Calculated properties

At the r2SCAN+SOC level, AsK4Na2P [No. 187] shows a calculated smallest direct gap of 0.648 eV.
According to TASK, IK2NaO [No. 123] has a calculated smallest direct gap of 3.484 eV.
At the ωB97X level, Al8P5Sb3 [No. 6] (using the Ga8P5Sb3 cell parameters) shows a calculated smallest direct gap of 5.278 eV.
According to LDA, AlCl5H2 [No. 1] has a calculated smallest direct gap of 4.971 eV.